DFT-PBEsol run on Sc2Ga2AlN5 in R-3m, neutral Sc-on-Al antisite, 40-atom cell, from the pure elements finished: formation energy = -1.14 eV
PBE0@PBE run on tetragonal ordered Mg0.5Zn0.5Cl2 in P-4m2, chlorine-site selenium (next to 2 Zn), doped with 12.5% selenium (remark: doubtful) finished: computed largest eigenvalue gap in the neighborhood of the Fermi level = 2.799 eV
r2SCAN+D3(BJ) run on rhombohedral BiSSbTe2 in R3m, two-dimensional (2D) nanosheet, layer count 2 (remark: doubtful) finished: CBM depth below vacuum = 4.25 eV
DFT-r2SCAN run on Ti2SiGe in Pmn21, (100) surface, 5.5 Å film finished: work function φ = 4.11 eV
DFT-r2SCAN run on GeSi9C4 in Cm, P substituting for Si (site 4 of 9), 1 in 18 finished: ΔE_sub = 0.04 eV
r2SCAN+rVV10 run on monoclinic ordered Hf0.125Ti0.875Si in Pm, neutral vacant titanium site (site 6 of 7), supercell size: 32 atoms finished: DOS near EF (about ±0.4 eV) = 0.433 states/eV per atom
PBE+D3 run on (100) orthorhombic ordered Ga0.5Al0.5N surface in Pmn21, 9.4 Å thin film finished: computed direct gap Eg,dir = 2.534 eV
DFT (LDA) run on hexagonal Sc2SeTe2 in P-6m2 (remark: doubtful) finished: DOS near EF (about ±0.4 eV) = 0.129 states/eV per atom
PET-OMat-S (machine-learned potential) run on trigonal indium gallium antimonide InGa2Sb3 in P3m1 finished: polycrystalline shear modulus in the Voigt-Reuss-Hill approximation = 21.85 GPa, polycrystalline Young's modulus (Hill) = 55.34 GPa, elastic stiffness coefficient c11 = 70.99 GPa, elastic stiffness coefficient c12 = 25.01 GPa, elastic stiffness coefficient c13 = 20.69 GPa, elastic stiffness coefficient c33 = 80.64 GPa
DFT-PBE run on fluorite F2Mg in Fm-3m finished: average ε∞ = 2.097, isotropically averaged refractive index n(λ → ∞) = 1.448, optical birefringence (extraordinary minus ordinary) = 0.000 [observed: F2Mg (P42/mnm): refractive index 1.38 (at 500 nm), size of the birefringence 0.012 (single crystal, at 589.3 nm); F2Mg (rutile, P42/mnm): electronic permittivity 1.9]
WC run on InAlP2 in P3m1 finished: harmonic mean of the directional hole effective masses = 0.299 m_0
rev-vdW-DF2 run on hexagonal titanium molybdenum sulfide TiMoS4 in P-6m2, titanium-site aluminum, 1 in every 4 substituted finished: DOS near EF (about ±0.4 eV) = 0.221 states/eV per atom
DFT-PBE run on (010) monoclinic GeSi5W3 surface in Cm, 6.8 Å thin film (remark: doubtful: it includes the strain energy of another functional's geometry) finished: specific surface energy = 2.21 J/m2
DFT-PBE run on Cs2PdHgICl5 in I4mm finished: heat of formation = -1.17 eV per atom
DFT-r2SCAN run on tetragonal zinc indium selenide ZnIn2Se4 in I-4, neutral vacant zinc site, -1% biaxial strain in the (001) plane, 35-atom supercell finished: maximum local spin moment = 0.237 μB
DFT-r2SCAN run on orthorhombic ordered Ga0.25Al0.75Sb0.5As0.5 in Amm2 (remark: doubtful) finished: electron effective mass m* = 0.17 m_0